Simulation summary

wurtzite AlN (P6_3mc), nearest-neighbor Zn_Al–Y_Al pair, charge +1, spin 1, about C1 symmetry, nucleus: Al with 4 N at 1.85 to 1.88 Å, 1.87 Å from the atom with the most spin / r2SCAN on HSE06 geometries / quadrupole coupling eQVzz/h of ²⁷Al: -4.61 MHz / net spin on the atom (in its Voronoi cell): -0.005 electrons
alpha-Al2O3 (R-3c), Cr_Al defect, charge -1, spin 2, about C1 symmetry, nucleus: Al with 6 O at 1.81 to 1.99 Å, 3.2 Å from the atom with the most spin / r2SCAN on HSE06 geometries / quadrupole coupling eQVzz/h of ²⁷Al: -3.27 MHz / net spin on the atom (in its Voronoi cell): 0.003 electrons